At the DFT (r2SCAN) level, Zr9Mo3PdRh5 [P312] (well-separated dopants) shows a shortest Pd–Pd distance of 7.362 Å.

At the DFT (r2SCAN) level, Ag8PdZnAl2 [Cm] (close pair) shows a shortest Pd–Pd distance of 2.893 Å.